## PbF4 [I4/mmm], at 2 GPa
PBE+D3(BJ) results
static dielectric constant: 11.6

## GaAlAs2 [R3m], -1.6% biaxial strain in the (0001) plane
MACE-MPA-0 (machine-learned potential) results
strain energy per atom: 6.105 meV/atom
⟨σ∥⟩ (tension positive): -2.655 GPa